Calculated properties

- V_O defect in the interface region of a-Al2O3 on a-SiO2, within a-SiO2, 3.0 Å beyond interface 2, first shell of 2 Si: HISS (remark: one site in one model; a metastable level in HSE06; the same calculation in HSE06 missed its lab check) E(+1/0) − EV, with EV of amorphous Al2O3 2.98 eV